We ran r2SCAN meta-GGA on an O atom (bonded to 1 In, 2 Ga and 1 Zn; 4.00 Å from the defect) at interstitial H (charge -1; as a hydroxyl; nearest metals Zn at 2.3 Å, Ga at 2.3 Å, Ga at 2.5 Å, Ga at 2.6 Å and Zn at 2.9 Å) in a-InGaZnO₄ (remark: not checked against measurements; a learned potential made the glass; it may ionize in a larger cell; metals trap two of the electrons, and in HSE06 such forms are almost never as stable as charge +1; without the cell's charged background, about 0.2 eV higher per unit of positive charge; with the core hole its sign may differ) and found that its initial-state O 1s core-level binding energy shift relative to the O average in the defect-free film is -0.05 eV and its O 1s binding energy shift without final-state effects, relative to the same atom in the absence of the defect is 0.13 eV.
We ran r2SCAN+rVV10 on ZrO₂ (polar orthorhombic Pca2₁) doped with Pb on 3.12% of the cation sublattice and charge-balanced by vacancies on 1.56% of O sites (stress-free, one Zr₃₁PbO₆₃ SQS, monodomain, 1 = long axis, 3 = polarization direction with fluorite as the nonpolar reference) (remark: not checked against measurements) and found that its C11 is 358 GPa, its C22 is 356 GPa, its C33 is 355 GPa, its C23 is 116 GPa, its C13 is 103 GPa and its C12 is 134 GPa.
We ran RPBE on r2SCAN+rVV10 geometries on single Re atom on defective monolayer h-BN (divacancy, free-standing) (remark: the same calculation in r2SCAN+rVV10 missed its lab check; a second code binds it more weakly) and found that its binding energy at the global-minimum site with respect to the free atom, positive if bound is 7.68 eV and its penetration transition-state energy vs. free atom is -6.64 eV.
When Sc impurity at the Sigma 3 (112) symmetric tilt boundary about [11̄0] in bcc Mo (solute coverage of one atom per 0.73 nm²) is calculated with GGA-PBEsol (remark: the same calculation in r2SCAN missed its lab check), the segregation energy at the most stable site, relative to a substitutional site in bulk Mo (negative = favorable segregation) is 0.04 eV.
When the band of the Ge-H stretch of GeH2 bonded to two Si (the higher in wavenumber of 2 such; one mode per cell) at the reacting site before the step H* + H* → H2(g) (with one atom from each of two neighbouring top atoms that aren't dimerised (SiH-H and GeH-H); each site atom also has an outer H) on hydrogen-terminated Si(001) 2×1 surface (simulation cell of 2.4 nm²) is calculated with r2SCAN+rVV10 (remark: not checked against measurements; this method's intensities are noisy on Si and Ge, and weak ones by twofold or more), the integrated IR absorption intensity per cell, polarised along the surface normal is 9.4 km/mol.
When an In atom (bonded to 5 O; 2.80 Å from the defect) at interstitial H (charge -1; as H on metal; nearest metals In at 2.0 Å, In at 2.0 Å, In at 2.8 Å, In at 2.9 Å and In at 3.0 Å) in amorphous In-Ga-Zn-O (In:Ga:Zn = 3:1:1) is calculated with LAK on r2SCAN geometries (remark: such values missed their lab check, which had only other elements; a learned potential made the glass; usually not the lowest form at this charge; includes a lasting rearrangement of the glass), the ¹¹⁵In NQCC (C_Q) is 234 MHz.
We ran r2SCAN meta-GGA on a Ga atom (bonded to 5 O; 2.19 Å from the defect) at an O vacancy (charge +2; the missing O was bonded to 3 Ga; nearest metals Ga at 1.8 Å, Ga at 2.2 Å, Ga at 2.4 Å, Ga at 2.4 Å and Ga at 3.2 Å) in amorphous Ga2O3 (remark: such values missed their lab check; a learned potential made the glass; includes a lasting rearrangement of the glass; the sign means little, as η is near 1) and found that its ⁷¹Ga quadrupole coupling constant (C_Q) is 10.4 MHz and its quadrupolar asymmetry is 0.93.
When octafluorocyclobutane adsorbed on bare Ru(0001) (associative (non-dissociative) adsorption at 0.99 nm⁻²) is calculated with r2SCAN+rVV10, the shortest non-bonded adsorbate F to surface Ru distance is 3.05 Å.